Calculated properties

Within r²SCAN, BiGaO3 in R3c is found to have a high-frequency dielectric constant of 5.51, a wavenumber of the lowest optical phonon at the Γ point of 81 cm^-1, a maximum zone-center phonon frequency with LO-TO splitting of 690 cm^-1 and a mean infrared-active phonon frequency of 135 cm^-1. Li2AlBTe4 in I-4 was studied in B3LYP, where its high-frequency dielectric constant equals 5.97, its wavenumber of the lowest optical phonon at the Γ point equals 62 cm^-1 and its maximum zone-center phonon frequency with LO-TO splitting equals 496 cm^-1. Within r²SCAN, Al$_{5}$O$_{15}$P$_{3}$ in No. 5 is found to have a high-frequency dielectric constant of 2.36, a wavenumber of the lowest optical phonon at the Γ point of 53 cm^-1 and a maximum zone-center phonon frequency with LO-TO splitting of 1240 cm^-1. BaSrSiO$_{3}$CN$_{2}$ in No. 161 was studied in PBE0, where its high-frequency dielectric constant equals 2.73, its wavenumber of the lowest optical phonon at the Γ point equals 19 cm^-1 and its maximum zone-center phonon frequency with LO-TO splitting equals 2203 cm^-1. MoTeO$_{6}$ in No. 148 was studied in r²SCAN, where its high-frequency dielectric constant equals 6.31, its wavenumber of the lowest optical phonon at the Γ point equals 168 cm^-1, its maximum zone-center phonon frequency with LO-TO splitting equals 935 cm^-1 and its mean infrared-active phonon frequency equals 180 cm^-1. Al$_{2}$BiTe$_{4}$ in No. 126 was studied in r²SCAN, where its high-frequency dielectric constant equals 8.73, its wavenumber of the lowest optical phonon at the Γ point equals 26 cm^-1, its maximum zone-center phonon frequency with LO-TO splitting equals 368 cm^-1, its frequency of the softest polar mode equals 37 cm^-1 and its static birefringence equals 1.44. Al$_{2}$Ga$_{4}$P$_{4}$S$_{3}$ in No. 36 was studied in r2SCANh, where its high-frequency dielectric constant equals 6.58, its wavenumber of the lowest optical phonon at the Γ point equals 70 cm^-1 and its maximum zone-center phonon frequency with LO-TO splitting equals 555 cm^-1. Within r²SCAN, MnSiP5 in Cm is found to have a high-frequency dielectric constant of 16.46, a minimum optical vibrational frequency of 231 cm^-1, a maximum zone-center phonon frequency with LO-TO splitting of 532 cm^-1, a largest principal refractive index of 4.11 and an average Mn BEC of -7.22 e. Fe$_{4}$B$_{6}$O$_{13}$ in No. 9 was studied in HSE06, on the structure from r2SCAN+U, where its high-frequency dielectric constant equals 2.91. Within HSE06, on the structure from r2SCAN+U, CaFe3Ti4O12 in R3 is found to have a high-frequency dielectric constant of 5.77. Within HSE06, on the structure from r2SCAN+U, NiBaRa$_{2}$O$_{4}$ in No. 129 is found to have a high-frequency dielectric constant of 3.99. Within r²SCAN, Ag2HgSiTe2Se2 in C2 is found to have a high-frequency dielectric constant of 9.89.